- Cu diffusion along the Σ13 (510)[001] symmetric tilt grain boundary in fcc Al: r²SCAN (remark: this method missed its lab check; may depend on the cell's width) diffusion barrier of the Cu interstitial or interstitialcy along [1$\bar{5}$0] 1.58 eV